| formula | space group | case | theory | remark | result |
|---|---|---|---|---|---|
| trigonal InAl2As2Sb | P3m1 | - | r2SCAN0 | - | calculated largest Eg near the Fermi energy 0.993 eV; calculated occupied-unoccupied gap 0.993 eV |
| orthorhombic BaZnGa | Pnma | neutral gallium vacancy defect, cell size N_atoms = 24 | HSE12s | - | near-Fermi-level density of states (DOS, window half-width ≈ 0.4 eV) 0.512 states/eV per atom |
| tetragonal La2Mn3RhP4 | P-4m2 | vanadium substituting for manganese (site 3 of 3), 1-in-9 replacement | HSE06 | - | near-Fermi-level density of states (DOS, window half-width ≈ 0.4 eV) 0.410 states/eV per atom |
| monoclinic TaSnSe4 | C2/m | - | vdW-DF-C09 | doubtful: it includes the strain energy of another functional's geometry | ΔEf -0.6 eV/atom |
| trigonal CsMnBiCl6 | P312 | neutral chlorine vacancy defect, cell size N_atoms = 27 | r²SCAN | doubtful | net spin magnetization integrated over the cell 14 μ_B |
| monoclinic IrPdSi2 | P2_1/m | (010) surface plane, film thickness 7.0 Å | mBEEF | - | electron work function 5.0 eV |
| orthorhombic Sr2ZnPBi | Cmc2_1 | (110) surface plane, film thickness 8.5 Å | r2SCAN+rVV10 | - | EA 2.0 eV |
| tetragonal MoGeSi | P4/nmm | (101) surface plane, film thickness 12.4 Å | r²SCAN | - | γ_surf 2.1 J/m2 |